compound & space group & functional & energy relative to the R3m (form 1) structure [meV/atom] \\
\hline
zincblende ZnS & #216 & Stillinger-Weber (force field) & 0.00 \\